{"compound": "Zn₂MnLa", "space_group": "P4/mmm", "system": "ε_biax = -0.75% in the (001) plane", "method": "DFT (PBEsol)", "net magnetization [μ_B/atom]": 0.82}